First-principles data

At the r2SCAN+rVV10 level, SrPd5 in P6/mmm shows a mean density of states in a window of roughly ±0.4 eV centred on EF of 0.817 states/eV per atom.
According to mBJ, Se at the N position in willemite-II silicon nitride in #220 (substitution level 1/16) has a calculated widest DOS gap near the Fermi level EF of 2.706 eV and a calculated HOMO-LUMO gap of 0.000 eV. When undoped Si3N4 (amorphous) is measured, the band gap is 5.0 eV (approximate value).